Simulation summary

Q: What does GGA-PBEsol give for In substituting for Al (next to 6 Al, 6 Ni and 2 Pt) in PtNi2Al3 [Pmmm] (1 in 12)?
A: The substitutional energy is 1.4 eV.

Q: What does HSE give for a Bi-for-P substitution (Bi_P) in Cr6AlP [#200] (substituted fraction x = 1/4)?
A: The substitutional energy is 4.6 eV.

Task: estimate the MACE-MPA-0 (machine-learned potential) result for a Ni-for-Mn substitution (Ni_Mn) in MnAu4Ag [#123] (substituted fraction x = 1/4) (remark: not the ground state).
Answer: substitutional energy 0.8 eV

Task: estimate the GGA-PBEsol result for a Mn-for-Pd substitution (Mn_Pd) in ZrPdSi [#62] (substituted fraction x = 1/8).
Answer: substitutional energy 1.2 eV

Task: estimate the r²SCAN+rVV10 result for a Re-for-Nb substitution (Re_Nb) in 1T-NbSe2 (substituted fraction x = 1/9).
Answer: substitutional energy 1.7 eV

Task: estimate the TPSS result for Ga substituting for Ir in IrO2 [P42/mnm] (1 in 8) (remark: doubtful: it includes the strain energy of another functional's geometry).
Answer: substitutional energy -2.8 eV

Task: estimate the r²SCAN result for Rb substituting for Ba in BaPtZn [P63/mmc] (1 in 8).
Answer: substitutional energy 1.5 eV

Task: estimate the r²SCAN result for a Sr-for-K substitution (Sr_K) in Rb2KAg3Sb2 [#166] (substituted fraction x = 1/4) (remark: doubtful).
Answer: substitutional energy 0.6 eV

Task: estimate the SevenNet-l3i5 (machine-learned potential) result for an As-for-Si substitution (As_Si) in LaCu2GeSi [#107] (substituted fraction x = 1/5).
Answer: substitutional energy -0.3 eV

Task: estimate the GGA-PBEsol result for a Cd-for-Gd substitution (Cd_Gd) in M'-GdTaO4 (substituted fraction x = 1/4).
Answer: substitutional energy 8.7 eV

Q: What does HSE give for a Mo-for-Si substitution (Mo_Si) in Bi4Si3O12 [#220] (substituted fraction x = 1/6) (remark: doubtful: it includes the strain energy of another functional's geometry)?
A: The substitutional energy is 5.1 eV.

Task: estimate the TM result for a Hf-for-Ta substitution (Hf_Ta) in Ta2Co [#140] (substituted fraction x = 1/16) (remark: doubtful: it includes the strain energy of another functional's geometry).
Answer: substitutional energy 0.1 eV

Q: What does GGA-PBEsol give for a Mg-for-Ca substitution (Mg_Ca) in CaIn2Bi2 [#194] (substituted fraction x = 1/6)?
A: The substitutional energy is 1.6 eV.

Q: What does r²SCAN+SOC give for Si substituting for In (site 1 of 2) in CdIn2SnO6 [R3] (1 in 6) (remark: doubtful: it includes the strain energy of another functional's geometry)?
A: The substitutional energy is -0.6 eV.

Task: estimate the r²SCAN result for a Mg-for-Ag substitution (Mg_Ag) in La4AgZn3 [#123] (substituted fraction x = 1/4).
Answer: substitutional energy 0.4 eV

Q: What does HSE give for a Cl-for-Se substitution (Cl_Se) (site 1 of 2) in Sc8As3PSe4 [#166] (substituted fraction x = 1/8)?
A: The substitutional energy is 0.9 eV.

Q: What does r²SCAN give for a Ge-for-Al substitution (Ge_Al) in RuAl2 [#139] (substituted fraction x = 1/32)?
A: The substitutional energy is 1.1 eV.

Task: estimate the GGA-PBEsol result for a Sn-for-Ga substitution (Sn_Ga) in NbRhCoGa [#216] (substituted fraction x = 1/8).
Answer: substitutional energy 0.8 eV

Q: What does HSE give for a Sn-for-Pd substitution (Sn_Pd) (11-fold site) in Pd2Ge [#157] (substituted fraction x = 1/18)?
A: The substitutional energy is 1.8 eV.

Task: estimate the r²SCAN+rVV10 result for a P-for-O substitution (P_O) (site 1 of 2) in WV2O6 [#136] (substituted fraction x = 1/24).
Answer: substitutional energy 7.3 eV

Q: What does r²SCAN give for an In-for-Sn substitution (In_Sn) (4-fold site) in Ba2Ag4Sn3Bi [#115] (substituted fraction x = 1/12)?
A: The substitutional energy is -0.1 eV.

Q: What does mBEEF give for Ba substituting for K in K2ScRuO6 [Fm-3m] (1 in 8) (remark: doubtful: it includes the strain energy of another functional's geometry)?
A: The substitutional energy is -4.0 eV.

Q: What does r²SCAN give for a Cr-for-Mo substitution (Cr_Mo) in TaMoIr2Co4 [#38] (substituted fraction x = 1/4) (remark: doubtful)?
A: The substitutional energy is 0.6 eV.

Q: What does TM give for a Fe-for-Ag substitution (Fe_Ag) in wurtz-stannite Ag2CdGeS4 (substituted fraction x = 1/8) (remark: doubtful: it includes the strain energy of another functional's geometry)?
A: The substitutional energy is 0.4 eV.

Q: What does r²SCAN give for Ca substituting for Sr in KSr2Nb3O9 [P-3m1] (1 in 4)?
A: The substitutional energy is 0.5 eV.

Q: What does HSE give for an Au-for-Pd substitution (Au_Pd) (next to 3 Ga, 4 Pd, 3 Sc and 1 Zr) in ScZrPd4Ga2 [#187] (substituted fraction x = 1/16)?
A: The substitutional energy is 0.6 eV.

Q: What does r²SCAN+rVV10 give for a Ga-for-Pt substitution (Ga_Pt) in MgScPtCu [#216] (substituted fraction x = 1/8) (remark: doubtful)?
A: The substitutional energy is 1.1 eV.

Q: What does mBEEF give for a Te-for-Se substitution (Te_Se) (site 3 of 5) in NbMo3S3Se5 [#8] (substituted fraction x = 1/10) (remark: doubtful: it includes the strain energy of another functional's geometry)?
A: The substitutional energy is 0.5 eV.

Q: What does r²SCAN give for an Ag-for-Ir substitution (Ag_Ir) in BaIrNiCu [#160] (substituted fraction x = 1/8)?
A: The substitutional energy is 0.5 eV.

Task: estimate the GGA-PBEsol result for a Cs-for-Ba substitution (Cs_Ba) in BaAg2In2 [#67] (substituted fraction x = 1/6).
Answer: substitutional energy 1.7 eV

Task: estimate the GGA-PBEsol result for a Ni-for-Si substitution (Ni_Si) in CaIrAl4Si2 [#123] (substituted fraction x = 1/8).
Answer: substitutional energy -0.6 eV

Q: What does PET-OMAD-S (machine-learned potential) give for Cd substituting for Zn in Au3Zn [P-6m2] (1 in 9)?
A: The substitutional energy is 0.3 eV.